WC run on CaRuRhAs2 in I-4m2 finished: density of states within about 0.2 eV of the Fermi level = 0.399 states/eV per atom
r²SCAN run on β-cristobalite SiO2 in I-42d, ε_biax = +0.8% in the (001) plane finished: energy relative to the unstrained cell = -0.011 meV/atom, mean in-plane stress, positive in tension = 0.325 GPa
r²SCAN0 run on ordered KBa0.5Sr0.5I3 in R3 finished: calculated smallest direct gap = 6.087 eV
r²SCAN run on Ta2Cu in I4/mmm (remark: without LO-TO splitting) finished: highest zone-center phonon frequency = 205 cm-1
vdW-DF-C09 run on Ni3Zn3Ge in R-3m finished: volume = 13 Å³/atom
SevenNet-0 (machine-learned potential) run on BiCu2Sn4 in R-3m finished: bulk modulus = 51 GPa
optB88-vdW run on Co2Ni3Cu in P4/mmm finished: net magnetic moment = 0.8 μB/atom
HSE run on ordered OsSi0.75Ge0.25 in R3 (remark: without LO-TO splitting) finished: highest zone-center phonon frequency = 481 cm-1
PBEsol+DMFT run on ScPtNiIn in I-4m2 finished: largest lasting moment of a d shell in the paramagnet = 0.134 μB, largest instantaneous moment of a d shell = 0.985 μB, mass enhancement of the quasiparticles = 1.259
GGA-PBEsol run on AlSb in F-43m, -3% uniaxial strain along [111], other dimensions held finished: energy relative to the unstrained cell = 8.841 meV/atom, uniaxial stress, positive in tension = -3.216 GPa
r²SCAN run on ZrTiSi in I4/mmm, ε_biax = -1.2% in the (001) plane finished: density of states within about 0.2 eV of the Fermi level = 0.861 states/eV per atom, energy relative to the unstrained cell = 4.482 meV/atom, mean in-plane stress, positive in tension = -3.486 GPa
GGA-PBEsol run on LaAuAl5 in P4/mmm finished: lowest optical phonon at the zone centre (negative if imaginary) = 91.12 cm⁻¹, resistivity from phonons at 300 K (in the basal plane) = 17.66 μΩ cm, resistivity from phonons at 300 K (along c) = 42.01 μΩ cm, electron-phonon coupling constant λ = 0.484, electrons' mean free path at 300 K = 7.798 nm
r²SCAN run on FrOsF6 in R-3m finished: volume = 20 Å³/atom
HSE06+D3(BJ) run on SnMo3S5Te3 in P3m1 finished: lowest optical phonon at the zone centre (negative if imaginary) = 21.76 cm⁻¹
r²SCAN run on La3GaO in Pm-3m finished: density = 6.654 g/cm³, mean distance to the nearest neighbour = 2.710 Å, lattice constant a = 5.005 Å, mean distance from the Ga site to its 12 nearest neighbours = 3.539 Å
DFT-LDA run on NiIn2 in Fm-3m finished: lowest optical phonon at the zone centre (negative if imaginary) = 144.2 cm⁻¹